Computed values

formula	case	theory	remark	transition level above valence band of amorphous Al2O3 (+2/+1) [eV]
an O vacancy near the interface of amorphous Al2O3 on amorphous SiO2	1.7 Å into the amorphous SiO2 from interface 1, at a site bonded to 2 Si	r2SCAN	one site in one model; a metastable level in HSE06; not converged with the cell's size; the same calculation in HSE06 missed its lab check	2.09